First-principles data

Compound	Symmetry	Case	Theory	Remark	Result
Os₄ErHo(202̄3) surface	P6₃mc	-	r2SCAN+rVV10	-	surface energy 2.79 J/m²
TaHfYO₆(201) surface	P2₁2₁2₁	against: GaAs	band alignment (HSE06, as a correction to r2SCAN)	about 0.8 eV less on a face of like energy	barrier for electrons from GaAs by HSE06 2.36 eV